DFT-HSE06 gives MgAu2Al (P4/mmm, #123) an elastic-constant Debye temperature TD of 224.0 K.
DFT-PBEsol gives Al4AsS3 (I4/mmm, #139) an elastic-constant Debye temperature TD of 428.7 K.
DFT-PBEsol gives W2Mo4RuRh (Pmmm, #47) an elastic-constant Debye temperature TD of 394.7 K.
DFT-r2SCAN predicts that GdMoN3 (Cmcm, #63) has an elastic-constant Debye temperature TD of 440.7 K.
DFT-PBEsol gives Si5Se7 (C2/m, #12) an elastic-constant Debye temperature TD of 271.2 K.
DFT-PBEsol predicts that AuPd2Zn (I4/mmm, #139) has an elastic-constant Debye temperature TD of 242.8 K.
DFT-PBEsol gives In5PAs2Sb2 (Imm2) an elastic-constant Debye temperature TD of 225.6 K.
PET-MAD-S 1.6 (machine-learned potential) predicts that InAl2BSb4 (Amm2, #38) has an elastic-constant Debye temperature TD of 273.3 K.
PET-OMat-S (machine-learned potential) gives Ca2RuPt3 (R-3m, #166) an elastic-constant Debye temperature TD of 282.9 K.
DFT-PBEsol predicts that Ti2Au (I4/mmm, #139) has an elastic-constant Debye temperature TD of 310.0 K.
PET-OMAD-S (machine-learned potential) gives La3Y2LuSb3Bi3 (Cm, #8) an elastic-constant Debye temperature TD of 162.9 K.
PET-OMAD-S+D3(BJ) (machine-learned potential) predicts that In6P2As3Sb (Pmm2) has an elastic-constant Debye temperature TD of 232.3 K.
DFT-PBEsol gives ScZr2Al (P4/mmm, #123) an elastic-constant Debye temperature TD of 337.1 K.
PET-MAD-S 1.6 (machine-learned potential) gives In3AlPSb3 (Amm2) an elastic-constant Debye temperature TD of 220.2 K.
DFT (LDA) predicts that La2SrSnO6 (R-3, #148) has an elastic-constant Debye temperature TD of 372.0 K.
GFN1-xTB (tight binding) gives SnGeSi4 (Imm2) an elastic-constant Debye temperature TD of 359.8 K.
DFT-r2SCAN gives Pt2B (Pnnm) an elastic-constant Debye temperature TD of 273.8 K.
MACE-MPA-0 (machine-learned potential) predicts that NbAuAl (I4mm) has an elastic-constant Debye temperature TD of 313.7 K.
MACE-MPA-0 (machine-learned potential) predicts that Ga3AlP2Sb2 (Pmm2, #25) has an elastic-constant Debye temperature TD of 306.1 K.
DFT-PBEsol gives Li2BaSe2 (P-3m1, #164) an elastic-constant Debye temperature TD of 267.4 K.
DFT-PBEsol predicts that ScHfIrCu (F-43m) has an elastic-constant Debye temperature TD of 271.9 K.
DFT-PBEsol gives TiSi3O8 (P2/m) an elastic-constant Debye temperature TD of 1048 K.
DFT-r2SCAN predicts that NbRhAl2 (P4/mmm, #123) has an elastic-constant Debye temperature TD of 492.2 K.
DFT-PBEsol predicts that Ti2AlSn (I-4m2, #119) has an elastic-constant Debye temperature TD of 444.6 K.
DFT-PBEsol gives Ti2NiSi (P4/mmm, #123) an elastic-constant Debye temperature TD of 380.1 K.
DFT-PBEsol gives Cd4MgS4Se (R3m) an elastic-constant Debye temperature TD of 223.3 K.
DFT-r2SCAN gives MgLu3O (Pm-3m) an elastic-constant Debye temperature TD of 294.9 K.
PET-OMat-S (machine-learned potential) predicts that Mg2Al5In (C222) has an elastic-constant Debye temperature TD of 332.4 K.
rigid-ion Morse (force field) predicts that BaCa2ZnO4 (Cmmm, #65) has an elastic-constant Debye temperature TD of 416.8 K.
DFT-HSE06 predicts that YAuGa (P63/mmc, #194) has an elastic-constant Debye temperature TD of 287.2 K.
DFT-PBEsol gives CdPb2SSe2 (Cmc21) an elastic-constant Debye temperature TD of 181.1 K.
DFT-PBEsol gives GaP (I4mm, #107) an elastic-constant Debye temperature TD of 366.6 K. As measured, GaP (F-43m) has a Debye temperature of 446 K (300 K).